According to transition-state theory on rev-vdW-DF2//r²SCAN+rVV10 (no better than guessing on published processes), the initial uptake of MoO2Cl2 with no inhibitor on bare NiAl(110) versus amorphous HfO2 with 6.7 OH per nm² (precursor at 10 Pa) (remark: this method missed its lab check on sticking probabilities; first steps on ideal surfaces, not a film's selectivity; one patch of a glass that a learned potential made; the limits are for a further step that takes 1 s or no time; this approach missed its lab check on selectivity; uptake on NiAl(110) may be too high) has a lower limit of log10 of the uptake rate on NiAl(110) over that on HfO₂ at 400 °C of -1.1, a lower limit of log10 of the uptake rate on NiAl(110) over that on HfO₂ at 550 °C of -3.7, an upper limit of the base-10 logarithm of the uptake rate on NiAl(110) relative to HfO₂ at 400 °C of 0.1 and an upper limit of the base-10 logarithm of the uptake rate on NiAl(110) relative to HfO₂ at 550 °C of 0.4.